First-principles data

compound  system  functional  remark  result
C guest atom in an interstitial hole of the asymmetric 86° (8 -9 1 5)/(4 -3 -1 -15) grain boundary of A3 (hcp) Ru  site at rank 26 of 84 in descending stability according to a machine-learned interatomic potential, solute atoms per area 0.97 nm⁻²  LAK + Landauer transport  the same calculation in r2SCAN missed its lab check on pure metals' clean boundaries  specific resistance added to the clean boundary's -0.016 fΩ m²; specific resistance 0.806 fΩ m²; mean electron reflection probability (incident from the (8 -9 1 5) grain) 54.0 %; mean electron reflection probability (incident from the (4 -3 -1 -15) grain) 60.0 %; Landauer conductance per area 0.7071 ×10¹⁵ S/m²
Sr5Ti4O13 (Ruddlesden-Popper)  (001) film at 0% biaxial strain, space group Ccc2, the ideal Ruddlesden-Popper cell's axes a ≤ b, single domain at 0 K and fixed strain  DFT (PBEsol)  the same calculation in r2SCAN+rVV10 missed its lab check; functionals disagree on whether it's polar; the cell is polar, so this may be a frozen ferroelectric's response  mean static permittivity 1280; static permittivity normal to the film 51.3; static permittivity along a 1900; static permittivity along b 1900; static permittivity along c 51.3